First-principles data

silicon-rich hydrogenated amorphous silicon nitride (SiN:H) with 13% H (modelled as Si52N56H16), reaction Si-N + HCl → Si-Cl + H-N of one molecule with one Si-N bond, at one 1.76 Å bond picked for a low transition state, with the attacked Si bonded to 3 N and 1 Si, and the leaving N to 3 Si at angles of 106° and 117° to the bond | r2SCAN+rVV10 (remark: the glass is a bond-switching model) | zero-point correction to the energy of the molecule beside the bond before it reacts (relative to the free gas and the empty glass) 0.05 eV
non-crystalline Ga2O3, reaction Ga-O + H2S → Ga-SH + H-O of one molecule with one Ga-O bond, at one 1.91 Å bond picked for a low transition state, with the attacked Ga bonded to 5 O, and the leaving O to 3 Ga at angles of 120° and 121° to the bond | r2SCAN+rVV10 (remark: a learned potential made the glass) | zero-point correction to the energy of the molecule beside the bond before it reacts (relative to the free gas and the empty glass) 0.11 eV
non-crystalline HfAl2O5, reaction Hf-O + H2 → Hf-H + H-O of one molecule with one Hf-O bond, at one 2 Å bond picked as typical, with the attacked Hf bonded to 7 O, and the leaving O to 1 Al and 2 Hf at angles of 103° and 121° to the bond | r2SCAN+rVV10 (remark: a learned potential made the glass) | zero-point correction to the energy of the molecule beside the bond before it reacts (relative to the free gas and the empty glass) 0.21 eV
borosilicate glass (BSG) with 4 B atoms per 15 Si atoms (Si30B8O72 cell), reaction Si-O + HCl → Si-Cl + H-O of one molecule with one Si-O bond, at one 1.63 Å bond picked for a low product, with the attacked Si bonded to 4 O, and the leaving O to 1 B and 1 Si at an angle of 137° to the bond | r2SCAN+rVV10 (remark: the glass is a bond-switching model) | zero-point correction to the energy of the molecule beside the bond before it reacts (relative to the free gas and the empty glass) 0.07 eV | zero-point correction to the reaction energy (from the free gas and the empty glass) 0.17 eV